First-principles data

acetylacetone (enol) adsorbed on dried amorphous SiO2, with strained, exposed Si and 1.4 free OH per nm², molecular adsorption, coverage 0.69 nm⁻² by r²SCAN+rVV10 (remark: one small patch, and a learned potential made the glass; the surface is metastable, as it has a lower form; at best metastable, as a reacted form is lower in r2SCAN+rVV10) => energy cost of deforming the surface to its adsorbed geometry 1.46 eV, deformation energy of the adsorbate 0.92 eV, interaction energy of the strained adsorbate and surface in the distortion/interaction analysis -4.18 eV, nonlocal dispersion component of E_ads -0.48 eV